## fluorite-type LuH2 [Fm-3m], +3% shear strain between [001] and [110]
PBEsol results
density of states within about 0.2 eV of the Fermi level: 0.192 states/eV per atom
mean Fermi velocity: 7.187 10⁵ m/s
Drude plasma energy (mean over directions): 5.127 eV
resistivity times mean free path, ρλ (mean over directions): 13.75 10⁻¹⁶ Ω m²
energy relative to the unstrained cell: 2.245 meV/atom
shear stress: 2.375 GPa

## Nb$_{2}$InB$_{2}$ [Cmmm]
HSE06 results
density of states within about 0.2 eV of the Fermi level: 0.488 states/eV per atom
shear modulus (Hill average): 88.47 GPa
Young's modulus (Hill average): 224.7 GPa
Poisson's ratio (Hill average): 0.270
longitudinal speed of sound in a polycrystal: 5.993 km/s
transverse speed of sound in a polycrystal: 3.365 km/s

## WCuAl$_{2}$ [I4/mmm]
WC results
density of states within about 0.2 eV of the Fermi level: 0.975 states/eV per atom
mean Fermi velocity: 2.279 10⁵ m/s

## Zn$_{2}$Sn$_{2}$AsBiSb$_{2}$ [C2]
LDA results
density of states within about 0.2 eV of the Fermi level: 0.028 states/eV per atom

## AlB2-type HfB2 [P6/mmm]
PBEsol results
density of states within about 0.2 eV of the Fermi level: 0.093 states/eV per atom

## Ag2In [C2/m], on the lattice of Mg2In
HSE06 results
density of states within about 0.2 eV of the Fermi level: 0.295 states/eV per atom

## Sc$_{2}$HfCdC [P4/mmm], on the lattice of Sc2HfInC
OFR2 results
density of states within about 0.2 eV of the Fermi level: 0.541 states/eV per atom

## CaZn2Al2 [P4/mmm]
optPBE-vdW results
density of states within about 0.2 eV of the Fermi level: 0.300 states/eV per atom

## TaCoRh [C2/m]
r2SCAN results
density of states within about 0.2 eV of the Fermi level: 0.689 states/eV per atom

## Hf$_{4}$AlP [I422]
v2-sregTM results
density of states within about 0.2 eV of the Fermi level: 0.373 states/eV per atom

## YMoSi [P4/nmm]
HSE06 results
density of states within about 0.2 eV of the Fermi level: 0.414 states/eV per atom
spin polarisation near the Fermi level: -34.77 %
elastic constant C11: 137.4 GPa
elastic constant C12: 169.7 GPa
elastic constant C13: 68.33 GPa
elastic constant C33: 202.8 GPa

## C49 TiSi$_{2}$ [Cmcm], +1.5% uniaxial strain along [001]
HSE06 results
density of states within about 0.2 eV of the Fermi level: 0.202 states/eV per atom
energy relative to the unstrained cell: 2.924 meV/atom
uniaxial stress, positive in tension: 4.391 GPa